DFT (r2SCAN) run on CoSbS (P213), (110) surface, ending in 2 Sb over CoSbS and, on the other side, ending in CoSbS over Co finished: average surface energy of the two slab faces = 1.19 J/m^2, average tensile surface stress (τ11 + τ22)/2 = 1.0 N/m